Computed values

layered hexagonal (held flat) GaN with Sr on 4.17% of the cation sites and Ti on 4.17% of the cation sites, stress-free, one quasi-random Ga44Sr2Ti2N48 cell by HSE06 on r²SCAN+rVV10 geometries (remark: not checked against measurements) → valence band edge relative to the wurtzite VBM, with levels aligned at the anions 0.34 eV, conduction band minimum relative to that of the wurtzite phase, anion-aligned -0.04 eV
rock salt GaN with Li on 8.33% of the cation sites and P on 8.33% of the cation sites, stress-free, one quasi-random Ga40Li4P4N48 cell by HSE06 on r²SCAN+rVV10 geometries (remark: not checked against measurements) → valence band edge relative to the wurtzite VBM, with levels aligned at the anions -0.44 eV, conduction band minimum relative to that of the wurtzite phase, anion-aligned 0.26 eV
(Mg, Si) co-doped layered hexagonal Al₀.₆₇Sc₀.₃₃N with 2.08% Mg and 2.08% Si on the cation sites, layers held flat, no applied stress, one SQS realization with cell contents Al₃₀Sc₁₆SiMgN₄₈ by HSE06 on r²SCAN+rVV10 geometries (remark: not checked against measurements) → valence band edge relative to the wurtzite VBM, with levels aligned at the anions 1.21 eV, conduction band minimum relative to that of the wurtzite phase, anion-aligned -0.55 eV
rock salt ZnO with Na on 16.7% of the cation sites and Ga on 16.7% of the cation sites, stress-free, one quasi-random Zn32Na8Ga8O48 cell by HSE06 on r²SCAN+rVV10 geometries (remark: not checked against measurements) → valence band edge relative to the wurtzite VBM, with levels aligned at the anions -0.68 eV, conduction band minimum relative to that of the wurtzite phase, anion-aligned 0.43 eV
rock-salt ZnO co-doped with 16.7 at.% Na and 16.7 at.% In (cation basis), no applied stress, one SQS realization with cell contents Zn₃₂Na₈In₈O₄₈ by HSE06 on r²SCAN+rVV10 geometries (remark: not checked against measurements) → valence band edge relative to the wurtzite VBM, with levels aligned at the anions -0.54 eV, conduction band minimum relative to that of the wurtzite phase, anion-aligned 0.55 eV
(B, Y) co-doped layered hexagonal AlN with 8.33% B and 8.33% Y on the cation sites, layers held flat, no applied stress, one SQS realization with cell contents Al₄₀B₄Y₄N₄₈ by HSE06 on r²SCAN+rVV10 geometries (remark: not checked against measurements) → valence band edge relative to the wurtzite VBM, with levels aligned at the anions 0.83 eV, conduction band minimum relative to that of the wurtzite phase, anion-aligned -0.07 eV
zinc blende ZnO with Li on 25% of the cation sites and Ga on 25% of the cation sites, stress-free, one quasi-random Zn24Li12Ga12O48 cell by HSE06 on r²SCAN+rVV10 geometries (remark: not checked against measurements) → valence band edge relative to the wurtzite VBM, with levels aligned at the anions -0.17 eV, conduction band minimum relative to that of the wurtzite phase, anion-aligned -0.01 eV
rock-salt GaN co-doped with 25 at.% Ca and 25 at.% Ge (cation basis), no applied stress, one SQS realization with cell contents Ga₂₄Ca₁₂Ge₁₂N₄₈ by HSE06 on r²SCAN+rVV10 geometries (remark: not checked against measurements) → valence band edge relative to the wurtzite VBM, with levels aligned at the anions -0.29 eV, conduction band minimum relative to that of the wurtzite phase, anion-aligned 0.15 eV
rock-salt Al₀.₆₇Sc₀.₃₃N co-doped with 2.08 at.% Zn and 2.08 at.% Ti (cation basis), no applied stress, one SQS realization with cell contents Al₃₀Sc₁₆TiZnN₄₈ by HSE06 on r²SCAN+rVV10 geometries (remark: not checked against measurements) → valence band edge relative to the wurtzite VBM, with levels aligned at the anions 0.84 eV, conduction band minimum relative to that of the wurtzite phase, anion-aligned -0.96 eV
zinc-blende-type AlN alloyed with Be and Sn at cation fractions of 16.7% and 16.7%, respectively, no applied stress, one SQS realization with cell contents Al₃₂Be₈Sn₈N₄₈ by HSE06 on r²SCAN+rVV10 geometries (remark: not checked against measurements) → valence band edge relative to the wurtzite VBM, with levels aligned at the anions -0.31 eV, conduction band minimum relative to that of the wurtzite phase, anion-aligned 0.05 eV
rock-salt AlN co-doped with 12.5 at.% Mg and 12.5 at.% Zr (cation basis), no applied stress, one SQS realization with cell contents Al₃₆Mg₆Zr₆N₄₈ by HSE06 on r²SCAN+rVV10 geometries (remark: not checked against measurements) → valence band edge relative to the wurtzite VBM, with levels aligned at the anions 0.72 eV, conduction band minimum relative to that of the wurtzite phase, anion-aligned -0.93 eV
Hf-doped zinc-blende ZnO (4.17% of cation sites) with 4.17% compensating cation vacancies, no applied stress, one SQS realization with cell contents Zn₄₄Hf₂O₄₈ by HSE06 on r²SCAN+rVV10 geometries (remark: not checked against measurements) → valence band edge relative to the wurtzite VBM, with levels aligned at the anions -0.01 eV, conduction band minimum relative to that of the wurtzite phase, anion-aligned -0.12 eV
zinc-blende-type AlN alloyed with Be and Ti at cation fractions of 4.17% and 4.17%, respectively, no applied stress, one SQS realization with cell contents Al₄₄Be₂Ti₂N₄₈ by HSE06 on r²SCAN+rVV10 geometries (remark: not checked against measurements) → valence band edge relative to the wurtzite VBM, with levels aligned at the anions 0.15 eV, conduction band minimum relative to that of the wurtzite phase, anion-aligned -0.49 eV
rock salt GaN with Mg on 6.25% of the cation sites and W on 2.08% of the cation sites, stress-free, one quasi-random Ga44Mg3WN48 cell by HSE06 on r²SCAN+rVV10 geometries (remark: not checked against measurements) → valence band edge relative to the wurtzite VBM, with levels aligned at the anions -0.04 eV, conduction band minimum relative to that of the wurtzite phase, anion-aligned -0.51 eV
zinc blende ZnS with Ca on 8.33% of the cation sites, stress-free, one quasi-random Zn44Ca4S48 cell by HSE06 on r²SCAN+rVV10 geometries (remark: not checked against measurements) → valence band edge relative to the wurtzite VBM, with levels aligned at the anions 0.00 eV, conduction band minimum relative to that of the wurtzite phase, anion-aligned -0.06 eV
zinc-blende-type AlN alloyed with Sr and Ge at cation fractions of 12.5% and 12.5%, respectively, no applied stress, one SQS realization with cell contents Al₃₆Sr₆Ge₆N₄₈ by HSE06 on r²SCAN+rVV10 geometries (remark: not checked against measurements) → valence band edge relative to the wurtzite VBM, with levels aligned at the anions -0.29 eV, conduction band minimum relative to that of the wurtzite phase, anion-aligned 0.09 eV
layered hexagonal (held flat) AlN with Mg on 25% of the cation sites and Zr on 25% of the cation sites, with the dopants filling adjacent basal planes in turn, Al₂₄Mg₁₂Zr₁₂N₄₈ periodic cell, no epitaxial constraint, relaxed lattice by HSE06 on r²SCAN+rVV10 geometries (remark: not checked against measurements) → valence band edge relative to the wurtzite VBM, with levels aligned at the anions -0.14 eV, conduction band minimum relative to that of the wurtzite phase, anion-aligned -0.12 eV
rock-salt GaN co-doped with 12.5 at.% Li and 25 at.% Zr (cation basis), no applied stress, one SQS realization with cell contents Ga₃₀Zr₁₂Li₆N₄₈ by HSE06 on r²SCAN+rVV10 geometries (remark: not checked against measurements) → valence band edge relative to the wurtzite VBM, with levels aligned at the anions -0.19 eV, conduction band minimum relative to that of the wurtzite phase, anion-aligned -0.42 eV
rock salt ZnO with Li on 8.33% of the cation sites and compensating vacancies on 4.17% of the O sites, stress-free, one quasi-random Zn44Li4O46 cell by HSE06 on r²SCAN+rVV10 geometries (remark: not checked against measurements) → valence band edge relative to the wurtzite VBM, with levels aligned at the anions 0.09 eV, conduction band minimum relative to that of the wurtzite phase, anion-aligned -0.05 eV